Simulation summary

Task: estimate the r2SCAN meta-GGA result for chromium tetraphosphide (CrP$_{4}$) in C2/c.
Answer: net magnetic moment 0.00 μB/atom